With r2SCAN, we obtain for CaAs2O6 (P63/mcm) a G-modulus of 64.7 GPa, a Young's modulus E of 167 GPa, a ν of 0.29, a theoretical density of 4.57 g/cc, a bulk modulus (K) of 124 GPa and a universal anisotropy of 1.3.